Calculations on C12H12AgN3O5 in P-1 with r²SCAN+rVV10 yield an energy separation ΔE to the next valence band of 0.04 eV.
Calculations on vacancy-ordered double perovskite Cs2TeCl6 in Fm-3m with r²SCAN+rVV10 yield an energy separation ΔE to the next valence band of 0.98 eV.
With r2SCAN meta-GGA, we obtain for CaBiO3 in P21/c an energy separation ΔE to the next valence band of 0.00 eV.
Calculations on Rb2Mg2BiAs in P4mm with r²SCAN+rVV10 yield an energy separation ΔE to the next valence band of 0.00 eV.
With r²SCAN+rVV10, we obtain for Sr2InAlTe5 in Cmc21 an energy separation ΔE to the next valence band of 0.00 eV.
With r²SCAN+rVV10, we obtain for Ca3BiP in C2/c an energy separation ΔE to the next valence band of 0.00 eV.
Calculations on SrMg3Br8 in R-3m with r²SCAN+rVV10 yield an energy separation ΔE to the next valence band of 0.13 eV.
With r²SCAN+rVV10, we obtain for rock salt lead polonide an energy separation ΔE to the next valence band of 0.65 eV.
Calculations on CuCoO2 delafossite with r²SCAN+U yield an energy separation ΔE to the next valence band of 1.02 eV.
Calculations on Cs5AtBr4 in Immm with r²SCAN+rVV10 yield an energy separation ΔE to the next valence band of 0.00 eV.
With r2SCAN meta-GGA, we obtain for BiCuHfS4 in Imma an energy separation ΔE to the next valence band of 0.02 eV.
Calculations on TlScGa2Br6 in R3 with r²SCAN+rVV10 yield an energy separation ΔE to the next valence band of 0.70 eV.